Simulation summary

Within HSE06 (partly with r²SCAN force constants) + T-matrix and Boltzmann transport, substitutional Zn on the C site in 4H-carborundum (4H polytype, 1×10²⁰ cm⁻³ neutral defects on hexagonal C sites, 2 unpaired electrons each) (remark: the same calculation in r2SCAN missed its lab check; leaves out scattering by the defect's spin or reorientation; from a small supercell, whose images affect the defect strongly) is found to have an average defect scattering rate of 2 THz phonons from mass contrast alone of 0.29 ns⁻¹, an average defect scattering rate of 3 THz phonons from mass contrast alone of 1.8 ns⁻¹, an average defect scattering rate of 4 THz phonons from mass contrast alone of 7.8 ns⁻¹, an average defect scattering rate of 6 THz phonons from mass contrast alone of 120 ns⁻¹, an average defect scattering rate of 8 THz phonons from mass contrast alone of 120 ns⁻¹ and an average defect scattering rate of 12 THz phonons from mass contrast alone of 56 ns⁻¹. Substitutional C on the Ga site in monoclinic gallia (C relaxed away from the tetrahedral Ga position, charge state +1, 1 × 10²⁰ defects per cm³, phonon–carrier scattering not included) was studied in r²SCAN + T-matrix and Boltzmann transport (remark: this method missed its lab check on dopants that give free carriers; the longest shear waves are probably too slow), where its average defect scattering rate of 1 THz phonons from mass contrast alone equals 0.052 ns⁻¹. Within PBEsol (partly with r²SCAN force constants) + T-matrix and Boltzmann transport, substitutional As on the Zn site in wurtzite zinc(II) oxide (P6_3mc, no. 186) (+1 charge state, 1 × 10²⁰ defects per cm³, excluding phonon scattering by free carriers) (remark: the same calculation in r2SCAN missed its lab check on dopants that give free carriers; the longest shear waves are probably too slow; rough, as an atom is too loosely held to be harmonic; rough, as it relaxed to another structure than r2SCAN's; that move may be an artifact of one k-point) is found to have an average defect scattering rate of 0.5 THz phonons from mass contrast alone of 0.00027 ns⁻¹ and an average defect scattering rate of 1 THz phonons from mass contrast alone of 0.0043 ns⁻¹. Substitutional Nb on the Zn site in ZnInGaO4 (IGZO) (R3m, no. 160) (ordered cell, defect charge +3, defect density 1e20 cm⁻³, scattering by free carriers not included) was studied in PBEsol (partly with r²SCAN force constants) + T-matrix and Boltzmann transport (remark: the same calculation in r2SCAN missed its lab check on dopants that give free carriers; the real, disordered material conducts heat much less well), where its average defect scattering rate of 0.5 THz phonons from mass contrast alone equals 0.0010 ns⁻¹, its average defect scattering rate of 1 THz phonons from mass contrast alone equals 0.018 ns⁻¹, its average defect scattering rate of 1.5 THz phonons from mass contrast alone equals 0.11 ns⁻¹, its average defect scattering rate of 2 THz phonons from mass contrast alone equals 0.66 ns⁻¹, its average defect scattering rate of 3 THz phonons from mass contrast alone equals 12 ns⁻¹ and its average defect scattering rate of 4 THz phonons from mass contrast alone equals 17 ns⁻¹. Within HSE06 (partly with r²SCAN force constants) + T-matrix and Boltzmann transport, Mn on a lattice site in diamond (carbon) (-1 charge state, 1 × 10²⁰ defects per cm³, excluding phonon scattering by free carriers) (remark: the same calculation in r2SCAN missed its lab check on dopants that give free carriers; from a small supercell, whose images affect the defect strongly) is found to have an average defect scattering rate of 4 THz phonons from mass contrast alone of 0.64 ns⁻¹, an average defect scattering rate of 6 THz phonons from mass contrast alone of 4.6 ns⁻¹, an average defect scattering rate of 8 THz phonons from mass contrast alone of 27 ns⁻¹, an average defect scattering rate of 12 THz phonons from mass contrast alone of 370 ns⁻¹, an average defect scattering rate of 16 THz phonons from mass contrast alone of 97 ns⁻¹ and an average defect scattering rate of 24 THz phonons from mass contrast alone of 73 ns⁻¹.